Computed values

With evGW@r2SCAN, we obtain for BaAg$_{2}$SnS$_{4}$ [I222, orthorhombic] (-3.6% [010] uniaxial strain) a computed band gap E$_{g}$ of 1.72 eV. Experiment gives unstrained BaAg2SnS4 (orthorhombic, I222) a band gap of 1.77 eV (single crystal).